Calculated properties

Formula; Space group; Case; Method; Remark; Result; observed
tantalum disilicide (TaSi2); No. 153; antimony at the silicon position, sublattice concentration 1/18; DFT-r2SCAN; -; "unit cell dimension a 4.820 Å; unit cell dimension c 6.608 Å; mean dopant–neighbour distance over the 14 closest atoms 2.923 Å; ΔV/V (per-atom volumes) 2.412 %"; -
HfVMn4; F-43m; -; DFT-r2SCAN; doubtful; unit cell dimension a 6.910 Å; -
diiron silicide (Fe2Si); No. 164; -; DFT-PBEsol; -; "unit cell dimension a 3.883 Å; unit cell dimension c 4.776 Å; volumetric mass density 7.443 g/cm3; mean distance to the closest neighbouring atom 2.358 Å; shortest interatomic distance 2.344 Å"; "a = 4.05, c = 5.09 Å (hexagonal); Fe2Si (phase not stated): density = 7 g/cm³"
A15 Mo3Ir; -; cadmium at the molybdenum position, sublattice concentration 1/24; DFT-r2SCAN; -; "unit cell dimension a 4.979 Å; mean dopant–neighbour distance over the 14 closest atoms 2.904 Å; ΔV/V (per-atom volumes) 0.748 %"; -
La2FeGa10; Fmmm; Si substituting for Ga (site 2 of 4), 1 in 20; DFT-PBEsol; not the ground state; "unit cell dimension a 6.014 Å; b-axis lattice constant 6.045 Å; unit cell dimension c 26.50 Å; mean dopant–neighbour distance over the 5 closest atoms 2.518 Å; ΔV/V (per-atom volumes) -0.336 %"; -
Heusler MnCo2Ge; -; zinc at the cobalt position, sublattice concentration 1/16; DFT-r2SCAN; -; "unit cell dimension a 5.733 Å; mean dopant–neighbour distance over the 8 closest atoms 2.573 Å; ΔV/V (per-atom volumes) 2.539 %"; -
Pd13Te3; No. 227; chlorine at the tellurium position (site 2 of 2), sublattice concentration 1/6; DFT-r2SCAN; -; "unit cell dimension a 12.76 Å; mean dopant–neighbour distance over the 8 closest atoms 2.741 Å; ΔV/V (per-atom volumes) -0.575 %"; -
LaPdGaAl; No. 160; germanium at the gallium position, sublattice concentration 1/8; DFT-r2SCAN; -; "unit cell dimension a 4.272 Å; unit cell dimension c 16.48 Å; mean dopant–neighbour distance over the 6 closest atoms 2.706 Å; ΔV/V (per-atom volumes) -0.226 %"; -
cation-ordered rock-salt lithium orthoniobate; -; iron at the niobium position, sublattice concentration 1/4; DFT-HSE06; -; "unit cell dimension a 8.309 Å; mean dopant–neighbour distance over the 3 closest atoms 1.750 Å; ΔV/V (per-atom volumes) -2.820 %"; -
B20 RuGe; -; carbon at the germanium position, sublattice concentration 1/16; DFT-r2SCAN; -; "unit cell dimension a 4.836 Å; mean dopant–neighbour distance over the 13 closest atoms 2.746 Å; ΔV/V (per-atom volumes) -1.115 %"; -
gadolinium pyrosilicate (Gd2Si2O7); No. 14; -; DFT-PBEsol; -; "unit cell dimension a 4.715 Å; b-axis lattice constant 10.98 Å; unit cell dimension c 5.642 Å"; -
α-quartz silica; -; iron at the silicon position, sublattice concentration 1/9; DFT-r2SCAN; -; "unit cell dimension a 4.930 Å; unit cell dimension c 5.490 Å; mean dopant–neighbour distance over the 4 closest atoms 1.760 Å; ΔV/V (per-atom volumes) 2.551 %"; -